DFT results

We ran DFT (LDA) on hexagonal MgAlB4 (space group P6/mmm) and found that its density of states within about 0.4 eV of the Fermi energy is 0.120 states/eV per atom.